DFT results

According to r2SCAN meta-GGA, an O atom (bonded to 1 In, 1 Ga and 1 Zn; 3.24 Å from the defect) at interstitial H (charge -1; as a hydroxyl; nearest metals Zn at 2.6 Å, In at 2.7 Å, In at 2.7 Å, Ga at 3.0 Å and Ga at 3.3 Å) in low-density non-crystalline InGaZnO<sub>4</sub> (mass density 5.24 g/cm³) (remark: not checked against measurements; a learned potential made the glass; metals trap two of the electrons, and in HSE06 such forms are almost never as stable as charge +1; includes a lasting rearrangement of the glass; without the cell's charged background, about 0.2 eV higher per unit of positive charge; with the core hole its sign may differ) has a ΔE<sub>B</sub>(O 1s, initial state) with respect to the pristine-film O average of 0.20 eV and an initial-state O 1s core-level binding energy shift relative to the same atom in the defect-free structure of 0.25 eV.